DFT results

| compound | space group | system | method | remark | result |
|---|---|---|---|---|---|
| MgAl$_3$ | P4/mmm, #123 | (1 1 0) slab | DFT-r2SCAN | - | vacuum work function 3.96 eV |
| KRuO3 | Pm-3m | - | r2SCAN+U | - | magnetic moment per atom 0.00 Bohr magnetons per atom |
| GaAl(BO$_3$)$_2$ | R$\bar{3}$, #148 | - | DFT-HSE06 | - | theoretical direct band gap 7.06 eV |
| Sc$_7$Se$_6$S | R$\bar{3}$, #148 | spin-orbit: if heavy | anisotropic Eliashberg theory in r2SCAN | - | r2SCAN superconducting critical temperature from the anisotropic Eliashberg equations with any spin–orbit coupling (SOC) correction applied 0.5 K |
| Ca$_3$Pd$_2$O$_6$ | C2/c, #15 | gap: G0W0, wavelength: 193, period: 100, width: 30, height: 150 | Meep, on r2SCAN with the gap of G₀W₀@r2SCAN | - | WGP extinction ratio at 193 nm 38.6 dB; transmittance of the wire-grid polariser at a wavelength of 193 nm 28 % |
| Dy$_9$S$_8$F$_{11}$ | C2/m, #12 | - | DFT-HSE06 | 4f levels left out | theoretical direct band gap 2.20 eV |
| MgHfO$_2$ | R3m, #160 | - | HSE06 with spin-orbit coupling where it matters, averaged at 300 K, over all directions | - | direction-averaged hole mass from HSE06 0.55 mₑ |
| LaZnSbO | P4/nmm, #129 | temperature: 300 | DFT-r2SCAN | - | τ$_{4ph}$⁻¹/τ$_{tot}$⁻¹ for heat-carrying modes (r2SCAN-BTE, T = 300 K) 12.0 %; mean free path above which phonons carry half of the heat at 300 K (Boltzmann transport, r²SCAN) 16.1 nm |
| InAsSe | Pnma, #62 | - | Boltzmann equation in r2SCAN+rVV10 | - | proportion of κ$_L$ due to wave-like phonon tunnelling at 300 K (Boltzmann equation, r2SCAN) 1.00 %; max-to-min anisotropy ratio of the phonon thermal conductivity at 300 K from r²SCAN BTE calculations 11.63; lowest principal lattice thermal conductivity at 300 K from the phonon Boltzmann equation with r2SCAN force constants 0.93 W/(m·K); mean relative phonon linewidth at 300 K (BTE, r2SCAN) 1.40 %; r2SCAN BTE lattice thermal conductivity at 300 K, averaged over x, y and z 5.32 W/(m·K) |
| BaInO | P4/mmm | - | DFT-r2SCAN | - | formation energy per atom -1.77 eV per atom |
| Hf$_3$V | P6$_3$/mmc, #194 | - | DFT-PBEsol | - | bulk modulus K 116 GPa |
| Ga$_2$S$_3$ | Imm2, #44 | - | DFT-r2SCAN | - | shear modulus G 25 GPa; elastic modulus 60 GPa |
| PdO$_2$ | P$\bar{3}$m1, #164 | - | DFT-HSE06 | - | theoretical direct band gap 2.83 eV |
| Ti$_8$C$_4$N$_3$ | C2/m, #12 | - | DFT-r2SCAN | - | theoretical density 5.01 g cm⁻³; E$_{compound}$ − E$_{competing}$ phases 30 meV per atom; cohesive energy 6.87 eV per atom; D(E$_F$) 0.29 per eV per atom |
| Tl$_4$Te$_2$SeS | Pmc2$_1$, #26 | - | optB86b-vdW | - | volume 30.1 Å^3/atom |
| Zn$_2$CrTa$_2$O$_8$ | P$\bar{1}$, #2 | - | r2SCAN+U | - | theoretical density 7.48 g cm⁻³; E$_{compound}$ − E$_{competing}$ phases 73 meV per atom |
| ZnBeO$_2$ | I$\bar{4}$2d, #122 | temperature: 300 | DFT-r2SCAN | - | lattice contribution to the c-axis thermal conductivity at 300 K from Boltzmann transport theory at the r2SCAN level 23.44 W/(m·K) |
| Li$_{22}$Cu$_7$Ge$_7$Te$_4$ | R3m, #160 | - | r2SCAN+rVV10 | - | minimum ħω_p over polarizations 0.03 eV; ratio of the second-largest to the largest principal plasma energy 1; solar-weighted absorptance of a planar surface 45 %; light transmittance τ$_v$ of a layer of thickness 10 nm under daylight illumination 85 %; −Re(ε)/Im(ε) at a wavelength of 633 nm 0.44; reflectance at 633 nm 32 % |
| CuS | R-3m | (0001) surface | DFT-r2SCAN | - | vacuum work function 5.75 eV |
| MgZn$_2$As$_2$ | P$\bar{3}$m1, #164 | temperature: 300 | derived from AMSET without the carriers' screening of phonons (r2SCAN's bands fitted to HSE06's, with spin-orbit coupling), and from the phonons' Boltzmann equation (r2SCAN) | - | maximum figure of merit zT under electron doping at 300 K based on the computed lattice thermal conductivity 0.21 |
| SrTe$_3$O$_8$ | P4$_2$/m, #84 | - | DFT-r2SCAN | - | magnetic moment per atom 0.00 Bohr magnetons per atom |
| FeTi$_2$TaO$_8$ | Cmmm, #65 | - | r2SCAN+U | - | theoretical direct band gap 2.50 eV; theoretical E$_g$ (with SOC) 2.35 eV |
| LiCo$_4$GaO$_8$ | P6$_3$mc, #186 | - | r2SCAN+U | - | bulk modulus K 233 GPa |
| NiRhO$_3$ | R$\bar{3}$, #148 | - | r2SCAN+U | - | theoretical density 6.88 g cm⁻³; E$_{compound}$ − E$_{competing}$ phases 78 meV per atom; D(E$_F$) 0.59 per eV per atom |
| Na$_2$Li$_2$Zn$_{15}$ | R$\bar{3}$m, #166 | - | DFT-r2SCAN | - | volume 15.7 Å^3/atom |
| VB | I4$_1$/amd, #141 | (1 1 6) slab | DFT-r2SCAN | - | E$_{surf}$ 3.87 J m-2 |
| AlHfBO$_5$ | P$\bar{1}$, #2 | - | DFT-r2SCAN | - | magnetic moment per atom 0.00 Bohr magnetons per atom |
| Hg3SeS2 | P42/mnm | (100) surface | r2SCAN+rVV10 | perhaps lowered by a distortion | E$_{surf}$ 0.19 J m-2 |
| Li$_{12}$Ca$_2$La$_2$Te$_3$ | R$\bar{3}$m, #166 | - | r2SCAN, for the best-conducting or the mean polarisation | - | lowest plasmon energy (best-conducting or mean polarization) 2.84 eV |
| NaBa$_2$InTe$_3$ | R3m, #160 | - | DFT-r2SCAN | - | formation energy per atom -1.44 eV per atom |
| Ga$_2$SnSe$_3$ | P3m1, #156 | - | r2SCAN+rVV10 | - | theoretical band-gap energy 1.14 eV |
| Ag$_3$Sn$_2$Si$_3$P$_6$ | I$\bar{4}$3m, #217 | temperature: 600, bands: hse06, carriers: holes, doping: 19 | AMSET without the carriers' screening of phonons (r2SCAN's bands fitted to HSE06's, with spin-orbit coupling) | - | inverse hole lifetime due to polar phonons in the impurity-free crystal at 600 K 23.5 per ps; S (AMSET, p = 10¹⁹ cm⁻³, T = 600 K) 420 μV K⁻¹ |